Computed values

6H-SiC (P63mc), interstitial C by r2SCAN with HSE06 band edges => (2+/+) double donor level above the valence band 1.16 eV, (2+/+) double donor level below the conduction band 1.76 eV
strontianite (SrCO3) (Pnma, no. 62), Li(Sr) center by r2SCAN with HSE06 band edges (remark: further charges may be stable) => (0/-) acceptor level above the valence band 1.85 eV, (0/-) acceptor level below the conduction band 4.59 eV
MgZrN2 (R-3m, no. 166), Mg(Zr) center by DFT-HSE06 (remark: further charges may be stable) => (0/-) acceptor level above the valence band 0.00 eV, (0/-) acceptor level below the conduction band 2.04 eV, (-/2-) double acceptor level above the valence band 0.02 eV, (-/2-) double acceptor level below the conduction band 2.02 eV
CdInSbTe (R3m, no. 160), Te(Sb) center by DFT-HSE06 => (+/0) donor level above the valence band 0.81 eV, (+/0) donor level below the conduction band 0.00 eV
Al2Se3 (Cc, no. 9), F(Se) center, Wyckoff position 4a (0.14, 0.42, 0.36) by DD-RSH-CAM => (+/-) transition level above the valence band 2.45 eV, (+/-) transition level below the conduction band 1.02 eV
AgAlSiSe4 (I-4, no. 82), V(Se) center by DD-RSH-CAM => (2+/0) transition level above the valence band 0.89 eV, (2+/0) transition level below the conduction band 2.56 eV, (0/-) acceptor level above the valence band 2.11 eV, (0/-) acceptor level below the conduction band 1.34 eV, (-/2-) double acceptor level above the valence band 2.78 eV, (-/2-) double acceptor level below the conduction band 0.67 eV
cubic GaP, V(Ga) center by DFT-HSE06 (remark: v_Ga can rearrange into a lower defect) => (0/-) acceptor level above the valence band 0.58 eV, (0/-) acceptor level below the conduction band 1.65 eV, (-/2-) double acceptor level above the valence band 0.78 eV, (-/2-) double acceptor level below the conduction band 1.46 eV, (2-/3-) triple acceptor level above the valence band 1.10 eV, (2-/3-) triple acceptor level below the conduction band 1.13 eV
CuZn2AlS4 (I-42m, no. 121), Zn(Cu) center by r2SCAN with HSE06 band edges (remark: further charges may be stable) => (+/-) transition level above the valence band 3.00 eV, (+/-) transition level below the conduction band 0.08 eV
As2SeS2 (P21/c), F on Se's site by DD-RSH-CAM => (+/0) donor level above the valence band 1.20 eV, (+/0) donor level below the conduction band 0.76 eV, (0/-) acceptor level above the valence band 1.51 eV, (0/-) acceptor level below the conduction band 0.44 eV
CrVO4-type InVO4, Vac(O) center, Wyck. 8f, x/a = 0, y/b = 0.25, z/c = 0.05 by r2SCAN with HSE06 band edges (remark: further charges may be stable) => (+/0) donor level above the valence band 2.91 eV, (+/0) donor level below the conduction band 1.80 eV, (0/-) acceptor level above the valence band 3.76 eV, (0/-) acceptor level below the conduction band 0.95 eV
ordered Mg0.5Zn0.5Se (Pna2_1, no. 33), Ni(Mg) center by DFT-HSE06 => (0/-) acceptor level above the valence band 2.21 eV, (0/-) acceptor level below the conduction band 0.91 eV
zinc-blende InP (F-43m, no. 216), P(In)-Sn(In) pair by DFT-r2SCAN => (3+/2+) triple donor level above the valence band 0.26 eV, (2+/+) double donor level above the valence band 0.44 eV
pyrite-type GeN2 (Pa-3), O on N's site by DD-RSH-CAM => (+/0) donor level above the valence band 1.26 eV, (+/0) donor level below the conduction band 2.84 eV, (0/-) acceptor level above the valence band 1.43 eV, (0/-) acceptor level below the conduction band 2.67 eV
wurtzite AlN (P63mc), Be on Al's site next to Ti on Al's site by PBE0 => (+/0) donor level above the valence band 0.80 eV, (0/-) acceptor level above the valence band 4.44 eV, (-/2-) double acceptor level above the valence band 5.94 eV
alpha-P3N5 (C2/c, no. 15), Si(N) center, Wyck. 8f, x/a = 0.14, y/b = 0.36, z/c = 0.9 by DD-RSH-CAM => (3+/2+) triple donor level above the valence band 0.71 eV, (3+/2+) triple donor level below the conduction band 5.71 eV, (2+/+) double donor level above the valence band 1.51 eV, (2+/+) double donor level below the conduction band 4.91 eV, (+/0) donor level above the valence band 1.85 eV, (+/0) donor level below the conduction band 4.58 eV
GaGeTe (R-3m), F on Te's site by r2SCAN+rVV10 with HSE06 band edges (remark: further charges may be stable) => (+/-) transition level above the valence band 0.10 eV, (+/-) transition level below the conduction band 0.79 eV